Simulation summary

We ran DFT-r2SCAN on the oxygen vacancy with 2 neighboring O replaced by 2 N near the interface between amorphous SiO2 and amorphous InGaZnO4 (model 2) (0.5 Å from interface 2 on the amorphous InGaZnO4 side) (remark: one site in one model; a metastable level in HSE06; the glass itself may hold the carrier; involves a charge at which two N have bonded as N2 or its anion; the defect moves or rebonds away from this site; includes a wider rearrangement of the stack; an unsure charge correction; the same calculation in HSE06 missed its lab check) and found that its defect level (+2/+1) above E_V of a-InGaZnO4 is 1.34 eV.
When O_i near the a-Al2O3/a-InGaZnO4 interface (4.4 Å from interface 1 in a-InGaZnO4, bonded to 2 O for q = +2 and to 2 Ga + 1 Zn for q = -2) is calculated with DFT-r2SCAN (remark: one site in one model; the glass itself may hold the carrier; includes a wider rearrangement of the stack; the defect moves or rebonds away from this site; not converged with the cell's size; the same calculation in HSE06 missed its lab check), the defect level (0/-2) above E_V of a-InGaZnO4 is 0.79 eV.
When near-interface C_O plus H in an a-HfO2/a-InGaZnO4 stack (1.0 Å from interface 2 on the amorphous InGaZnO4 side) is calculated with HISS (remark: one site in one model; one charge is only metastable; the glass itself may hold the carrier; the passivant doesn't stay bonded at the defect; includes a wider rearrangement of the stack; an unsure charge correction; the same calculation in HSE06 missed its lab check), the defect level (+7/+6) above E_V of a-InGaZnO4 is 4.54 eV and the defect level (+5/-1) above E_V of a-InGaZnO4 is 3.71 eV.